Computed values

## VRu3 (space group Pm-3m), (111) surface plane, 10.8 Å thick film
rMS-RPBEl results
work function: 4.65 eV

## MnRu3 (space group Pmmn), (100) surface plane, 8.3 Å thick film
TASK results
remark: doubtful
work function: 4.38 eV

## ScRuIn (space group I4mm), (110) surface plane, 9.5 Å thick film
r²SCAN+D3(BJ) results
work function: 4.18 eV

## Ti3Ir2Pt, (101) film, about 11 Å thick ({301} on the underlying tetragonal axes), with Rh for the outermost Ir
HSE06 results
work function: 3.75 eV

## Ti5Ru4Zn (space group P4/mmm), (101) surface plane, 9.0 Å thick film
HSE06 results
work function: 3.54 eV

## CaTiIr2Ge (space group I-4m2), (100) surface plane, 4.0 Å thick film
LDA results
work function: 3.74 eV

## TaZn3 (space group P63/mmc), (0001) surface, 11.1 Å film
r2SCAN results
work function: 4.26 eV

## Ti3Ru (space group Fm-3m), (110) surface plane, 11.0 Å thick film
BLYP results
work function: 3.78 eV

## Pd3AuSn2Sb6 (space group R-3), (0001) surface plane, 7.5 Å thick film
PBEsol results
remark: doubtful: the k-mesh, or the interpolation on it, may be too coarse
work function: 4.59 eV

## ZrPd2Sb (space group P6_3/mmc), (10-10) surface plane, 11.5 Å thick film
BEEF-vdW results
work function: 4.09 eV

## Sb2SSeTe, lead dopant on an antimony site (Pb_Sb) (site 4 of 6) in a sheet, site fraction 1/18
HSE06 results
remark: doubtful: the cells may differ in a second way, such as a distortion that only some of them made, so their differences needn't come from the stated change
work function: 5.82 eV

## BaVS3 (space group Cmc21), (010) surface, 17.1 Å film
HSEsol results
remark: doubtful: this k-mesh is coarse for a metal
work function: 3.94 eV

## Mn3Fe (space group P6_3/mmc), (10-11) surface plane, 11.5 Å thick film
HSE06 results
work function: 4.52 eV

## MgLaPd2Al (space group P4/nmm), (100) surface plane, 6.4 Å thick film
WC results
work function: 3.21 eV

## LaScPt2Zn (space group I-4m2), (100) surface, 8.1 Å film
HSE06 results
work function: 3.35 eV

## Y3NbRu4 (space group P4/mmm), (110) surface, 4.6 Å film
PBEsol results
work function: 2.92 eV